First-principles data

Compound & Symmetry & Functional & Result \\
\hline
NaLi2PO4 & Pnma & HSE06 & theoretical band gap 7.25 eV \\
VRb2CsSe4 & I-42m, #121 & r2SCAN+rVV10 & volume 35.3 Å³ per atom \\
PdTeBr2 & P-1 & r2SCAN+rVV10 shifted to the HSE06 gap & refractive index at long wavelengths 3.33; electronic permittivity 11.1; refractive index at 589 nm 4.52; birefringence at long wavelengths 0.643; birefringence at 589 nm 1.244; onset of direct absorption at 1 per μm 1.60 eV \\
MoW3Cu4O16 & P1, #1 & r2SCAN+U & electrons per atom (filled shells, Cu 3d) 9.1; band centre from the valence band top (filled shells, Cu 3d) -3.25 eV; electrons per atom (filled shells, W 5d) 3.0; band centre from the valence band top (filled shells, W 5d) -4.34 eV; electrons per atom (filled shells, Mo 4d) 3.3; band centre from the valence band top (filled shells, Mo 4d) -4.38 eV \\
TlY3O6 & R-3 & HSE06 & theoretical band gap 3.68 eV \\
AlGaCu2Ca & Imm2, #44 & r2SCAN & states at the Fermi level 0.45 per eV per atom \\
SnRh2Zr2 & P4/mbm, #127 & r2SCAN & interband ε2 (0.5 eV) 73; interband ε2 (0.75 eV) 57; interband ε2 (1 eV) 56; interband ε2 (1.25 eV) 37; interband ε2 (1.5 eV) 19; interband ε2 (2 eV) 23 \\
In4Ca9H & I4/m, #87 & r2SCAN & permittivity at 633 nm (ε1) -6.3; permittivity at 633 nm (ε2) 14 \\
Pu2ClF6 & Immm, #71 & r2SCAN+U & formation energy -3.76 eV per atom \\
OsLi6N4 & P4_2/nmc, #137 & r2SCAN & distance to the next valence band of its spin 0.00 eV \\
SnRb2O2S & Cmcm, #63 & r2SCAN & electron mass (along c) 0.32 m_e; electron mass (along b) 0.41 m_e; electron mass (along a) 0.49 m_e \\
Ti2SbN & P6_3/mmc, #194 & r2SCAN & quadrupole coupling size (Sb) 286 MHz; highest NQR line (Sb) 85.8 MHz; field gradient Vzz (N) -0.49 ×10²¹ V/m²; field gradient's asymmetry (N) 0.00; quadrupole coupling size (N) 0.244 MHz; highest NQR line (N) 0.183 MHz \\
Cu2Bi5Rb3S10 & Pnnm, #58 & r2SCAN+rVV10 shifted to the HSE06 gap & refractive index at long wavelengths 2.86; electronic permittivity 8.18; refractive index at 589 nm 3.23; birefringence at long wavelengths 0.160; birefringence at 589 nm 0.267; onset of direct absorption at 1 per μm 1.56 eV \\
CuBa2Ge3 & Fmmm, #69 & r2SCAN & elastic constant (C44) 32.4 GPa; elastic constant (C55) 45.2 GPa; elastic constant (C66) 32.7 GPa \\
ordered Sn0.25Ge0.75Se & Pmn2_1, #31 & r2SCAN+rVV10 & electron mass within layers 0.49 m_e; electron density of states mass 0.78 m_e; effective density of conduction states at 300 K 1.7e+19 per cm³; distance to the next conduction band 0.91 eV; hole mass 0.57 m_e; hole mass within layers 0.83 m_e \\
Mn2YbSb2 & P-3m1, #164 & r2SCAN+rVV10 & bulk over shear modulus 1.74; longitudinal sound speed 3.60 km/s; transverse sound speed 2.05 km/s; mean sound speed 2.28 km/s; Debye temperature 232 K; minimum lattice thermal conductivity 0.50 W/(m K) \\
Zn3AgBa & Fmm2, #42 & r2SCAN & elastic constant (C11) 54.5 GPa; elastic constant (C12) 50.1 GPa; elastic constant (C13) 42.6 GPa; elastic constant (C22) 52.5 GPa; elastic constant (C23) 45.3 GPa; elastic constant (C33) 58.5 GPa \\
Ti8RhBi2 & C2/m & r2SCAN & volume 18.0 Å³ per atom \\
BiP4O12 & C2/c, #15 & r2SCAN & field gradient Vzz (Bi) -8.35 ×10²¹ V/m²; field gradient's asymmetry (Bi) 0.60; quadrupole coupling size (Bi) 85.2 MHz; highest NQR line (Bi) 13.8 MHz \\
Ca2AgSbSe4 & P2/m & r2SCAN+rVV10 & hole mass (along b) 0.32 m_e; hole mass (at 5° from [101]) 0.68 m_e; hole mass (at 6° from [10−1]) 6.0 m_e \\
Ti4Li8O11 & P1, #1 & r2SCAN + SOC & valence spin splitting 0.00 meV; conduction spin splitting 0.00 meV \\
Sc2CaTe4 & Imma, #74 & r2SCAN+rVV10 shifted to the HSE06 gap & refractive index at 589 nm (along a) 3.85; refractive index at 589 nm (along b) 3.71; refractive index at 589 nm (along c) 4.04 \\
Pt3RhNi2 & Cmmm, #65 & r2SCAN & field gradient Vzz (Rh) -1.58 ×10²¹ V/m²; field gradient's asymmetry (Rh) 0.43 \\
Pd2GdO4 & I4_1/a, #88 & r2SCAN & elastic constant (C16) 28.8 GPa \\